According to r²SCAN+SOC, neutral As_{i} in SrPtCuAs2 (space group P4/nmm, #129) (30-atom supercell, referenced to the pure elements) (remark: doubtful: it includes the strain energy of another functional's geometry) has an energy of formation of 1.90 eV.

At the HSE06 level, Cd_{Mg} (site 3 of 3) in Mg2ZrPt3 (space group P-3m1, #164) (1 of 12 replaced) shows an average DOS within approximately ±0.4 eV of the Fermi level of 0.396 states/eV per atom.

According to PBEsol, the (110) facet of IrCuO4 (space group I4_1md, #109) (8.8 Å thick film) has a calculated VBM–CBM gap of 0.00 eV.

At the PET-OMat-S (machine-learned potential) level, the (010) facet of molybdenum hemicarbide (Mo2C) (space group Pnnm, #58) (10.4 Å thick film) shows a specific surface energy of 2.79 J/m2.

According to r²SCAN-L, neutral V_{As} in Y6As2PS3 (space group P-1, #2) (supercell size: 36 atoms) has an average DOS within approximately ±0.4 eV of the Fermi level of 0.357 states/eV per atom.

According to HSE06, the (010) facet of Hf2CrN3 (space group Immm, #71) (8.9 Å thick film) has a calculated VBM–CBM gap of 0.00 eV.

According to r2SCAN, IrCu2Al3 (space group P4/mmm, #123) has an a of 3.000 Å and a lattice parameter c of 8.727 Å.

According to r²SCAN+rVV10, AcSbOSe2 (space group P4/nmm, #129) has a volume per atom of 25.0 Å3/atom.

According to MS2, YCo2P2 (space group P-3m1, #164) has an average DOS within approximately ±0.4 eV of the Fermi level of 0.667 states/eV per atom.

According to PBEsol, the (100) facet of BaMg2AuSi (space group I4mm, #107) (4.5 Å thick film) has an E_vac − EF of 2.74 eV.

At the r²SCAN+rVV10 level, a neutral Y vacancy (next to 8 Mg and 6 Y) in Mg2Y3Sc (space group P4/mmm) (54-atom cell, from the pure elements) shows an energy of formation of 1.92 eV.

According to r2SCAN, Bi_{Sn} in La5Ir2Sn (space group Fmmm, #69) (1 of 4 replaced) has an average DOS within approximately ±0.4 eV of the Fermi level of 0.900 states/eV per atom.